Calculated properties

With DFT (r2SCAN), we obtain for barium fluoride [Fm-3m] (fluorite, sheared on the (111) plane in the [11-2] direction, all other stresses relaxed to zero) (remark: past the peak, where the crystal may have given way; past the first instability in r2SCAN) a F–F distance for the most elongated F–F neighbor pair under 35.9% shear strain of 3.791 Å.